Calculated properties

HfAuCuZn (F-43m), (110) surface, 6.7 Å film
functional: DFT-LDA
electronic density of states near the Fermi level (within about 0.2 eV): 0.665 states/eV per atom

rhombohedral Ir$_2$Cu$_3$ (R$\bar{3}$m, #166), (10$\bar{1}$1) face, film 9.2 angstroms in thickness
functional: HISS
electronic density of states near the Fermi level (within about 0.2 eV): 0.451 states/eV per atom

HfCrP (P-62m), (10-10) surface, 22.7 Å film
functional: r²SCAN
electronic density of states near the Fermi level (within about 0.2 eV): 0.455 states/eV per atom
spin polarization near E$_F$: -50.94 %
maximum spin magnetic moment on a single atom: 2.844 Bohr magnetons

TiPd2Sn (I4/mmm), (100) surface, 8.5 Å film
functional: r²SCAN
electronic density of states near the Fermi level (within about 0.2 eV): 0.971 states/eV per atom

tetragonal Sc$_2$PdCu$_2$ (I4/mmm, #139), (101) face, film 9.6 angstroms in thickness
functional: v2-sregTM
electronic density of states near the Fermi level (within about 0.2 eV): 0.696 states/eV per atom

orthorhombic Ti$_2$TaAl$_3$ (Cmmm, #65), (010) face, film 5.9 angstroms in thickness
functional: r2SCAN+SOC
electronic density of states near the Fermi level (within about 0.2 eV): 0.913 states/eV per atom

orthorhombic Mg$_3$In$_2$Ga (Cmmm, #65), (010) face, film 6.8 angstroms in thickness
functional: HSE
electronic density of states near the Fermi level (within about 0.2 eV): 0.457 states/eV per atom

Mg$_2$CuAl, (0001)-oriented film, with a thickness of about 13 Å, orientation given in the ordered crystal's own axes
functional: HISS
electronic density of states near the Fermi level (within about 0.2 eV): 0.288 states/eV per atom

tetragonal Ti$_2$Nb$_2$CN$_3$ (P4/mmm, #123), (110) face, film 6.5 angstroms in thickness
functional: r²SCAN
remark: doubtful
electronic density of states near the Fermi level (within about 0.2 eV): 0.446 states/eV per atom

MnRh3Ga2 (P-3m1), (11-20) surface, 8.5 Å film
functional: r²SCAN
electronic density of states near the Fermi level (within about 0.2 eV): 0.491 states/eV per atom
spin polarization near E$_F$: 12.96 %
maximum spin magnetic moment on a single atom: 4.117 Bohr magnetons

Y2ScZr3N6 (C2/m), (010) surface, 9.8 Å film
functional: HSE
electronic density of states near the Fermi level (within about 0.2 eV): 0.368 states/eV per atom

hexagonal HfPdNiAl (P$\bar{6}$m2, #187)
functional: DFT-LDA
electronic density of states near the Fermi level (within about 0.2 eV): 0.609 states/eV per atom

Mn$_3$Fe, (0001)-oriented film, film thickness ca. 12 Å, {0001} surface in the underlying hexagonal setting, Ni substitution at the outermost Fe positions
functional: HSE
electronic density of states near the Fermi level (within about 0.2 eV): 0.749 states/eV per atom

MoVSeTe3 (C2/m), sheet, 4 layers
functional: HSE
electronic density of states near the Fermi level (within about 0.2 eV): 0.395 states/eV per atom

tetragonal SrPtZn (P4/nmm, #129), (100) face, film 6.5 angstroms in thickness
functional: GGA-PBEsol
electronic density of states near the Fermi level (within about 0.2 eV): 0.303 states/eV per atom

hexagonal Ba$_2$Ag$_3$In$_6$ (P$\bar{6}$2m, #189), (10$\bar{1}$0) face, film 7.4 angstroms in thickness
functional: GGA-PBEsol
remark: doubtful
electronic density of states near the Fermi level (within about 0.2 eV): 0.396 states/eV per atom

tetragonal VRh$_2$Ga (I4/mmm, #139), (100) face, film 3.9 angstroms in thickness
functional: SOGGA
electronic density of states near the Fermi level (within about 0.2 eV): 1.016 states/eV per atom
spin polarization near E$_F$: 10.27 %
maximum spin magnetic moment on a single atom: 0.824 Bohr magnetons

orthorhombic FeCo$_2$B (Pnma, #62), (010) face, film 13.0 angstroms in thickness
functional: r²SCAN
electronic density of states near the Fermi level (within about 0.2 eV): 0.558 states/eV per atom
spin polarization near E$_F$: -43.19 %
maximum spin magnetic moment on a single atom: 2.877 Bohr magnetons

monoclinic La$_2$NiAu$_2$ (C2/m, #12), (001) face, film 10.5 angstroms in thickness
functional: WC
electronic density of states near the Fermi level (within about 0.2 eV): 0.850 states/eV per atom

tetragonal CaPb (P4/mmm, #123), (110) face, film 5.0 angstroms in thickness
functional: HSE
electronic density of states near the Fermi level (within about 0.2 eV): 0.450 states/eV per atom

Co$_2$Ni$_2$Cu, (10$\bar{1}$0)-oriented film, thickness ≈ 8 Å, indices referred to the ordered cell, Pt substituted for the outermost Ni
functional: GGA-PBEsol
electronic density of states near the Fermi level (within about 0.2 eV): 1.061 states/eV per atom
spin polarization near E$_F$: -59.94 %
maximum spin magnetic moment on a single atom: 1.931 Bohr magnetons

tetragonal BaIrNiSi$_2$ (I$\bar{4}$m2, #119), (100) face, film 4.0 angstroms in thickness
functional: HSE
remark: doubtful
electronic density of states near the Fermi level (within about 0.2 eV): 0.465 states/eV per atom

orthorhombic FeNi$_2$ (Cmcm, #63), (001) face, film 5.2 angstroms in thickness
functional: r²SCAN
electronic density of states near the Fermi level (within about 0.2 eV): 0.757 states/eV per atom
spin polarization near E$_F$: -63.56 %
maximum spin magnetic moment on a single atom: 3.310 Bohr magnetons

Ba2Y2Bi2S (I4/mmm), (100) surface, 7.7 Å film
functional: HSE
electronic density of states near the Fermi level (within about 0.2 eV): 0.524 states/eV per atom